DFT results

Task: estimate the PET-OMat-S (machine-learned potential) result for ScAlCl6 [R-3].
Answer: shear modulus (Hill average) 24.38 GPa, Young's modulus (Hill average) 55.92 GPa, elastic constant C11 50.43 GPa, elastic constant C12 0.18 GPa, elastic constant C13 19.53 GPa and elastic constant C33 73.10 GPa

Q: What does MACE-MPA-0 (machine-learned potential) give for NbSiC2 [P63mc]?
A: The shear modulus (Hill average) is 49.82 GPa, the Young's modulus (Hill average) is 131.8 GPa, the elastic constant C11 is 206.2 GPa, the elastic constant C12 is 85.32 GPa, the elastic constant C13 is 90.84 GPa and the elastic constant C33 is 172.5 GPa.